DFT results

SiGe [Pmc21] | Tersoff (force field) | bulk modulus: 86 GPa
ScInN2 [R-3m] | PET-MAD-S 1.6 (machine-learned potential) | bulk modulus: 198 GPa
Mg3ZnSe4 [R-3m] | DFT-PBEsol | bulk modulus: 69 GPa
Ga4Al2NAs5 [P3m1] | MACE-MPA-0 (machine-learned potential) | bulk modulus: 74 GPa
L12 MnZn3 [Pm-3m] | DFT-PBE (remark: not the ground state) | bulk modulus: 86 GPa
InGa2Sb3 [P63mc] | DFT (LDA) | bulk modulus: 51 GPa
tetragonal tungsten(VI) oxide [P4/nmm] | MACE-MPA-0 (machine-learned potential) | bulk modulus: 174 GPa; vs measured: WO3 (P21/c): bulk modulus 27 GPa
Ge2SiN4 [Cc] | PET-OMat-S (machine-learned potential) | bulk modulus: 205 GPa